DFT results

Q: What does r²SCAN+rVV10 give for the reaction O-H* + O-Ni(C5H5)* → (O)2Ni* + CpH (later ligand exchange; following O-H* + NiCp2 → O-Ni(C5H5)* + CpH; the grafted Ni is bonded to one O and one OH of the surface) on OH-terminated amorphous SiO2 (4.1 OH/nm²) (1.45 nm² cell) (remark: this method missed its lab check on barriers; a higher saddle may lie on the way; a lower path may exist; one patch of a glass that a learned potential made)?
A: The E_act is 1.20 eV, the barrier for the back reaction of the adsorbed products is 0.55 eV and the maximum uphill energy along the full pathway through desorption, from any state to any later one is 1.99 eV.

Task: estimate the r²SCAN+rVV10 result for the etch step (*Ge)2(*GeH)GeH + HCl(g) → (*Ge)2GeHCl + *GeH2 (HCl breaking the Ge-Ge dimer bond) on Ge(100)-(2×1), with one H on each dimer atom (1.28 nm² cell) (remark: this method missed its lab check on barriers; a lower path may exist).
Answer: E(TS) − E(adsorbed reactants) 1.40 eV and largest energy rise from any state to a later one on the reaction profile (overall barrier) 1.40 eV

Task: estimate the RPBE//r²SCAN+rVV10 result for the reaction N-H* + Cu(acac)2 → N-Cu(acac)* + Hacac (first ligand exchange) on β-Si3N4(0001) surface with 6.0 NH2/nm² and 6.0 NH/nm² (1.50 nm² cell) (remark: r2SCAN+rVV10 missed its lab check on barriers; a higher saddle may lie on the way; the saddle covers only a later part of the step).
Answer: surface reaction barrier from the adsorbed reactant, E_act 1.11 eV, transition state energy with respect to the isolated reactants 1.61 eV and maximum uphill energy along the full pathway through desorption, from any state to any later one 1.61 eV

Task: estimate the HSE06-D3(BJ)//r²SCAN+rVV10 with a ωB97M-V cluster correction result for the etch step (*Si)(*SiH)2Si• + BCl3(g) → (*Si)(*SiH)2SiCl + BCl2(g) (the dangling bond taking Cl from BCl3) on Si(110), with one H on each top Si atom (1.25 nm² cell) (remark: r2SCAN+rVV10 missed its lab check on barriers; semilocal DFT tends to lower or remove radicals' barriers).
Answer: E(TS) − E(adsorbed reactants) 1.17 eV, barrier height relative to the separated reactants 0.83 eV, transition-state energy relative to the adsorbed products 0.22 eV and largest forward energy span between any two states of the reaction profile, including desorption 1.23 eV